the dissociation step Mo(OH)Cl4(ad) → MoCl4(ad) + OH(ad) on β-Mo2N(001) with mixed Mo/N termination was studied in harmonic transition-state theory on rev-vdW-DF2 (remark: this method missed its lab check on barriers), where its log10 of the forward rate coefficient in s⁻¹ at 200 °C equals 3.9, its log10 of the forward rate coefficient in s⁻¹ at 300 °C equals 5.5, its log10 of the forward rate coefficient in s⁻¹ at 400 °C equals 6.6 and its lg(k_rev/s⁻¹) at 300 °C, site-normalised, unit coverages equals 2.7.

SiHF2(ads) → SiHF(ads) + F(ads) on C54-TiSi2(131) (Si/Ti termination, a < b < c) was studied in harmonic transition-state theory on optB88-vdW//rev-vdW-DF2 (remark: the same calculation in rev-vdW-DF2 missed its lab check on barriers), where its log10 of the forward rate coefficient in s⁻¹ at 200 °C equals 11.4, its log10 of the forward rate coefficient in s⁻¹ at 300 °C equals 11.7, its log10 of the forward rate coefficient in s⁻¹ at 400 °C equals 11.8 and its lg(k_rev/s⁻¹) at 300 °C, site-normalised, unit coverages equals 7.6.

Within harmonic transition-state theory on r2SCAN+rVV10//rev-vdW-DF2, the reaction Al(CH3CH(CH2)CH3)2(Me-amd)* → Al(CH3CH(CH2)CH3)2* + Me-amd* on Al-terminated θ-CuAl2(001) (Me-amd: N,N'-dimethylacetamidinate) (remark: the same calculation in rev-vdW-DF2 missed its lab check on barriers; the path may rise further; only an estimate, as no saddle converged) is found to have a log10 of the forward rate coefficient in s⁻¹ at 200 °C of 1.9, a log10 of the forward rate coefficient in s⁻¹ at 300 °C of 3.8, a log10 of the forward rate coefficient in s⁻¹ at 400 °C of 5.2, a lg(k_rev/s⁻¹) at 300 °C, site-normalised, unit coverages of 4.4 and a log10 of the reaction probability per gas-surface collision at 300 °C of -0.4.

Within harmonic transition-state theory on r2SCAN+rVV10//rev-vdW-DF2, SiHN(CH3)2(ads) → N(CH3)2(ads) + SiH(ads) on NbSi2(10-12) with Si termination (remark: the same calculation in rev-vdW-DF2 missed its lab check on barriers; the barrier may be too low, as DFT didn't follow the whole path) is found to have a log10 of the forward rate coefficient in s⁻¹ at 200 °C of 9.7, a log10 of the forward rate coefficient in s⁻¹ at 300 °C of 10.3, a log10 of the forward rate coefficient in s⁻¹ at 400 °C of 10.7 and a lg(k_rev/s⁻¹) at 300 °C, site-normalised, unit coverages of 6.1.

Within harmonic transition-state theory on optB88-vdW//rev-vdW-DF2, the surface reaction ScCl3(ads) + AlCl2(ads) → AlCl3(ads) + ScCl2(ads) on Al/Sc-terminated Al3Sc(111) (remark: the same calculation in rev-vdW-DF2 missed its lab check on barriers; the barrier may be too low, as DFT didn't follow the whole path) is found to have a log10(kf/s⁻¹) at 200 °C, per site at unit coverages of 3.6, a log10(kf/s⁻¹) at 300 °C, per site at unit coverages of 5.3, a log10(kf/s⁻¹) at 400 °C, per site at unit coverages of 6.6 and a lg(k_rev/s⁻¹) at 300 °C, site-normalised, unit coverages of 13.1.

the reaction MoO2Br* → MoO2* + Br* on Mo(321) was studied in harmonic transition-state theory on RPBE//rev-vdW-DF2, where its log10 of the forward rate coefficient in s⁻¹ at 200 °C equals 11.5, its log10 of the forward rate coefficient in s⁻¹ at 300 °C equals 11.6, its log10 of the forward rate coefficient in s⁻¹ at 400 °C equals 11.8 and its lg(k_rev/s⁻¹) at 300 °C, site-normalised, unit coverages equals 2.8.

Within harmonic transition-state theory on rev-vdW-DF2, the reaction MoF5* + Si* → MoF4* + SiF* on Si-terminated hexagonal MoSi2(10-11) (remark: this method missed its lab check on barriers; the surface itself rearranges; further bonds break past the saddle) is found to have a log10(kf/s⁻¹) at 200 °C, per site at unit coverages of 3.7, a log10(kf/s⁻¹) at 300 °C, per site at unit coverages of 5.4, a log10(kf/s⁻¹) at 400 °C, per site at unit coverages of 6.6 and a lg(k_rev/s⁻¹) at 300 °C, site-normalised, unit coverages of -0.9.

the CHCHCHCHCHCO + O → CCHCHCHCHCO + OH reaction with all species adsorbed on Rh(111) was studied in harmonic transition-state theory on RPBE//rev-vdW-DF2, where its log10(kf/s⁻¹) at 200 °C, per site at unit coverages equals -0.4, its log10(kf/s⁻¹) at 300 °C, per site at unit coverages equals 2.0, its log10(kf/s⁻¹) at 400 °C, per site at unit coverages equals 3.7 and its lg(k_rev/s⁻¹) at 300 °C, site-normalised, unit coverages equals 2.4.